First-principles data

Formula	Symmetry	Theory	Result
CaAl2SiO4(OH)4	I41/a	r2SCAN shifted to the HSE06 gap	refractive index extrapolated to infinite wavelength 1.63; ε_inf 2.65; n(589 nm) 1.64; double refraction at long wavelengths 0.022; birefringence Δn at 589 nm 0.022; Abbe no. 79
Zr2AgSn	P4/mmm, #123	r²SCAN	plasma frequency ωp 4.27 eV; RMS Fermi velocity 4.22 ×10⁵ m/s; product of electrical resistivity ρ and carrier mean free path λ 12.1 ×10⁻¹⁶ Ω m²; minimum plasma frequency 3.85 eV; maximum plasma frequency 4.46 eV; product of resistivity and electron mean free path along the most favourable axis 11.4 ×10⁻¹⁶ Ω m²
manganese metastannate (MnSnO3)	C2/c, #15	r2SCAN+U	electron effective mass me* at 6° from a 0.36 m_e; me* perpendicular to that axis 0.33 m_e
SrCaMgCl6	P-31c, #163	HSE06	theoretical band gap 6.87 eV
Sr2Ru2O7	Fd-3m, #227	r²SCAN	volume-normalized absorption cross section of a small nanosphere in water (400–700 nm) 19 μm²/μm³; volume-normalized absorption cross section of a small nanosphere in water (700–1350 nm) 4.0 μm²/μm³
YCrC2	P6_3/mmc, #194	r²SCAN	volume scaling exponent of the magnetic moment 2.92; K 153 GPa
Rb2UO2Cl4·2H2O	P-1, #2	r2SCAN shifted to the HSE06 gap	refractive index at 589 nm for light polarized along a 1.64; n (λ = 589 nm, E at 49° to b) 1.65; refractive index (589 nm, 36° from c) 1.67
Li4GaOsO6	C2, #5	HSE06	theoretical band gap 2.74 eV
Pt2Ga	Pmma, #51	r²SCAN	Pt 5d contribution to N(EF) in states per eV per Pt atom 0.18; Ga 4s contribution to N(EF) in states per eV per Ga atom 0.010; Ga 4p contribution to N(EF) in states per eV per Ga atom 0.050
Ca8Mg2Ga	C2/m	r²SCAN	plasma frequency ωp 2.45 eV; RMS Fermi velocity 2.94 ×10⁵ m/s; product of electrical resistivity ρ and carrier mean free path λ 26.8 ×10⁻¹⁶ Ω m²; minimum plasma frequency 2.21 eV; maximum plasma frequency 2.75 eV; product of resistivity and electron mean free path along the most favourable axis 21.4 ×10⁻¹⁶ Ω m²
Zr4Ni3Pt	Pmm2, #25	r²SCAN	unscreened Drude plasma energy 3.50 eV; lowest principal unscreened plasma frequency 3.12 eV; ħω of the lowest plasmon 14.74 eV; absorptance averaged over the solar spectrum in the opaque limit 41 %; daylight transmission at 10 nm thickness 23 %; hyperbolic window width 0.00 eV
Y2IrGa2	C2/m	r²SCAN	Ir–Ga nearest-neighbor distance 2.48 Å; distance between nearest gallium atoms 2.60 Å; Y–Ga nearest-neighbor distance 2.99 Å